Computed values

We ran DFT (r2SCAN) on an In atom (neighbours O at 2.02, 2.05, 2.06, 2.08 and 2.63 Å; nearest metal Ga at 3.14 Å) in InGaZnO4 in the amorphous phase (defect-free, melt-quenched sample 7) (remark: not checked against measurements; a learned potential made the glass) and found that its initial-state indium 1s core-electron binding energy minus its mean value in the film without defects is -0.33 eV.